Calculated properties

Hf3Zr3FeAl2 (P-62m) | r2SCAN with spin–orbit coupling | orbital moments (spins along c, Hf): -0.007 μB | orbital moments (spins along c, Zr): -0.007 μB | orbital moments (spins along c, Fe): 0.041 μB | orbital moments (spins along [210], Hf): -0.008 μB | orbital moments (spins along [210], Zr): -0.013 μB | orbital moments (spins along [210], Fe): 0.038 μB
Mn(OH)Cl (Pnma) | r2SCAN+U+rVV10 | rms displacement at 298 K (Mn, a): 0.104 Å | rms displacement at 298 K (Mn, b): 0.101 Å | rms displacement at 298 K (Mn, c): 0.166 Å | rms displacement at 298 K (O, a): 0.121 Å | rms displacement at 298 K (O, b): 0.111 Å | rms displacement at 298 K (O, c): 0.122 Å
R-3m NaErS2(0001)/P6_3mc ZnS(0001)A [4H polytype] | r2SCAN+rVV10 | work of separation: 0.90 J/m² | shortest distance across: 2.46 Å | interface dipole: -3.05 eV
silver zinc phosphate (P2_1/c), 300 K | r2SCAN | lattice thermal conductivity (a): 0.86 W/(m K) | lattice thermal conductivity (b): 1.0 W/(m K)